DFT results

[r2SCAN+rVV10] methylated silica glass (SiCOH) with equal numbers of methyl groups and Si atoms (simulation cell Si22C22O33H66), reaction Si-O + CH3OH → Si-OCH3 + H-O of one molecule with one Si-O bond, transition state of attack on Si bonded to 3 O and 1 C at one representative 1.63 Å bond, displacing O bonded to 2 Si at 148° to that bond (remark: the glass is a bond-switching model): Bader atomic charge Q of the attacked silicon centre = 3.14 e, Bader charge of the leaving oxygen = -1.54 e, Bader charge of the molecule-derived O = -1.33 e, net Bader charge on the transferring H = 0.65 e
[PBE0-D3(BJ)/SMD//B3LYP-D4] the aqueous cleavage of the Si-N bond of Si(SiH3)3-NHSiH3 (a cluster model of silicon-rich nitride) by H3PO4, 3 further explicit waters, etchant at 1 mol/L, direct path with no adduct (remark: this method missed its lab check; the change with temperature is unreliable; rough, as its top isn't a saddle; ωB97M-V's Si-N barriers are far below those from measured etch rates): base-10 logarithm of the per-bond Eyring rate in s⁻¹ at 80 °C and an etchant concentration of 1 mol L⁻¹ = 2.0, base-10 logarithm of the per-bond Eyring rate in s⁻¹ at 160 °C and an etchant concentration of 1 mol L⁻¹ = 2.1